Computed values

r²SCAN run on Zn2Pd5Mg (I4/mmm, #139) finished: lattice parameter a = 4.116 Å, lattice constant c = 13.77 Å, crystallographic density D_x = 9.782 g/cc, average nearest-neighbour interatomic distance = 2.637 Å
GGA-PBEsol run on Co9ZnGa2 (P4/mmm), -4.5% biaxial strain in the (001) plane finished: lattice parameter a = 3.376 Å, lattice constant c = 11.31 Å, crystallographic density D_x = 9.470 g/cc, average nearest-neighbour interatomic distance = 2.387 Å, shortest Ga nearest-neighbour distance = 2.387 Å, d_max from Ga to its first coordination shell = 2.539 Å
r²SCAN run on Co3CeB2 (P6/mmm, #191) finished: lattice parameter a = 5.021 Å, lattice constant c = 2.977 Å, crystallographic density D_x = 8.651 g/cc, average nearest-neighbour interatomic distance = 2.214 Å, shortest B nearest-neighbour distance = 2.078 Å, d_max from B to its first coordination shell = 2.078 Å; vs lab value: a = 5.058 Å (298 K)
r²SCAN run on AlGa4P2As3 (Imm2, #44), +1.2% biaxial strain parallel to (010) finished: lattice parameter a = 3.998 Å, cell parameter along the b axis = 3.928 Å, lattice constant c = 28.20 Å, crystallographic density D_x = 4.445 g/cc, average nearest-neighbour interatomic distance = 2.421 Å, shortest Ga nearest-neighbour distance = 2.389 Å
GGA-PBEsol run on Co6PtIrSi4 (Pm, #6), +1% biaxial strain parallel to (001) finished: lattice parameter a = 5.181 Å, cell parameter along the b axis = 3.769 Å, lattice constant c = 7.001 Å, crystallographic density D_x = 10.37 g/cc, average nearest-neighbour interatomic distance = 2.293 Å, shortest Ir nearest-neighbour distance = 2.407 Å
r²SCAN run on In2YbO4 (C2/m, #12) finished: lattice parameter a = 6.243 Å, cell parameter along the b axis = 3.606 Å, lattice constant c = 9.226 Å, crystallographic density D_x = 7.659 g/cc, average nearest-neighbour interatomic distance = 2.085 Å, ∠(a, c) of the conventional cell = 103.0 degrees
GGA-PBEsol run on MnCrHf2 (Fm-3m, #225), under uniaxial strain of -3% in the [111] direction finished: lattice parameter a = 6.317 Å, crystallographic density D_x = 12.24 g/cc, average nearest-neighbour interatomic distance = 2.659 Å, shortest Cr nearest-neighbour distance = 2.666 Å, d_max from Cr to its first coordination shell = 2.758 Å, average transverse strain = 1.041 %
r²SCAN run on Ni2Rh4Ti2B (I4/mmm, #139), under uniaxial strain of -1% in the [110] direction finished: lattice parameter a = 5.530 Å, lattice constant c = 7.400 Å, crystallographic density D_x = 9.329 g/cc, average nearest-neighbour interatomic distance = 2.133 Å, shortest Ti nearest-neighbour distance = 2.682 Å, d_max from Ti to its first coordination shell = 2.766 Å
r²SCAN run on LaKP (Imm2, #44), pressurized to 6 GPa finished: lattice parameter a = 4.276 Å, cell parameter along the b axis = 4.596 Å, lattice constant c = 15.97 Å, crystallographic density D_x = 4.422 g/cc, average nearest-neighbour interatomic distance = 2.961 Å, average nearest-neighbor distance at the 9-coordinate P site = 3.132 Å
r²SCAN run on Ag3PSe4 (Pmn21, #31), -0.8% biaxial strain parallel to (100) finished: lattice parameter a = 8.017 Å, cell parameter along the b axis = 7.278 Å, lattice constant c = 6.619 Å, crystallographic density D_x = 5.765 g/cc, average nearest-neighbour interatomic distance = 2.369 Å, shortest Ag nearest-neighbour distance = 2.590 Å
GGA-PBEsol run on Al3Co6Y2B (P-6m2, #187), under uniaxial strain of -1% in the [0001] direction finished: lattice parameter a = 5.188 Å, lattice constant c = 6.889 Å, crystallographic density D_x = 6.445 g/cc, average nearest-neighbour interatomic distance = 2.314 Å, shortest B nearest-neighbour distance = 2.106 Å, d_max from B to its first coordination shell = 2.106 Å
r²SCAN run on NbGe2 (I4/mmm), +0.75% biaxial strain in the (001) plane finished: lattice parameter a = 3.412 Å, lattice constant c = 8.479 Å, crystallographic density D_x = 8.012 g/cc, average nearest-neighbour interatomic distance = 2.773 Å, shortest Ge nearest-neighbour distance = 2.769 Å, d_max from Ge to its first coordination shell = 2.855 Å; vs lab value: unstrained NbGe2 (CrSi2 type, P6222): density = 8.2 g/cm³ (x-ray density)
r²SCAN run on MoCl3 (Pm-3m, #221), pressurized to 0.5 GPa finished: lattice parameter a = 4.762 Å, crystallographic density D_x = 3.110 g/cc, average nearest-neighbour interatomic distance = 2.381 Å, shortest Mo nearest-neighbour distance = 2.381 Å, d_max from Mo to its first coordination shell = 2.381 Å, ΔV/V_0 = -0.778 %; vs lab value: MoCl3 (phase not stated) at ambient pressure: density = 3.74 g/cm³
r²SCAN run on NiRb2H4 (I4/mmm, #139) finished: lattice parameter a = 5.929 Å, lattice constant c = 7.892 Å, crystallographic density D_x = 2.797 g/cc, average nearest-neighbour interatomic distance = 1.929 Å
r²SCAN run on Cr2Ta5 (R-3m, #166), -1.5% biaxial strain parallel to (0001) finished: lattice parameter a = 4.460 Å, lattice constant c = 19.41 Å, crystallographic density D_x = 15.02 g/cc, average nearest-neighbour interatomic distance = 2.658 Å, shortest Ta nearest-neighbour distance = 2.627 Å, d_max from Ta to its first coordination shell = 3.205 Å
GGA-PBEsol run on BaAgAl3 (I4mm) finished: lattice parameter a = 4.459 Å, lattice constant c = 11.44 Å, crystallographic density D_x = 4.761 g/cc, average nearest-neighbour interatomic distance = 2.812 Å
GGA-PBEsol run on CuCo5 (P2/m, #10), +3% biaxial strain parallel to (010) finished: lattice parameter a = 4.406 Å, cell parameter along the b axis = 2.407 Å, lattice constant c = 6.201 Å, crystallographic density D_x = 9.045 g/cc, average nearest-neighbour interatomic distance = 2.407 Å, shortest Co nearest-neighbour distance = 2.407 Å
GGA-PBEsol run on Mn2HgC (R-3m), spins parallel finished: lattice parameter a = 2.967 Å, lattice constant c = 19.24 Å, crystallographic density D_x = 10.95 g/cc, average nearest-neighbour interatomic distance = 2.179 Å
GGA-PBEsol run on FeMnYSi2 (F222, #22), pressurized to 3 GPa finished: lattice parameter a = 5.394 Å, cell parameter along the b axis = 9.940 Å, lattice constant c = 16.27 Å, crystallographic density D_x = 5.843 g/cc, average nearest-neighbour interatomic distance = 2.412 Å, shortest Fe nearest-neighbour distance = 2.269 Å
r²SCAN run on IrBaK2O5 (Immm, #71), -0.5% biaxial strain parallel to (001) finished: lattice parameter a = 3.827 Å, cell parameter along the b axis = 5.880 Å, lattice constant c = 12.61 Å, crystallographic density D_x = 5.708 g/cc, average nearest-neighbour interatomic distance = 2.199 Å, shortest Ir nearest-neighbour distance = 1.914 Å
r²SCAN run on Pt2GeSn (Pmmn, #59) finished: lattice parameter a = 3.981 Å, cell parameter along the b axis = 5.426 Å, lattice constant c = 6.907 Å, crystallographic density D_x = 12.94 g/cc, average nearest-neighbour interatomic distance = 2.605 Å
HSE06+D3 run on IBr3 (P-1, #2), pressurized to 3 GPa finished: lattice parameter a = 5.424 Å, cell parameter along the b axis = 5.799 Å, lattice constant c = 8.395 Å, crystallographic density D_x = 5.045 g/cc, average nearest-neighbour interatomic distance = 2.586 Å, shortest I nearest-neighbour distance = 2.496 Å
r²SCAN run on Ga2S3 (Cm, #8), under uniaxial strain of -0.8% in the [001] direction finished: lattice parameter a = 16.07 Å, cell parameter along the b axis = 3.678 Å, lattice constant c = 8.904 Å, crystallographic density D_x = 3.264 g/cc, average nearest-neighbour interatomic distance = 2.237 Å, shortest Ga nearest-neighbour distance = 2.183 Å; vs lab value: unstrained Ga2S3 (Cc): density = 3.65 g/cm³ (298 K)
r²SCAN run on In2PAs (P3m1, #156) finished: lattice parameter a = 4.238 Å, lattice constant c = 6.965 Å, crystallographic density D_x = 5.143 g/cc, average nearest-neighbour interatomic distance = 2.583 Å, minimum In–neighbor distance d_min = 2.566 Å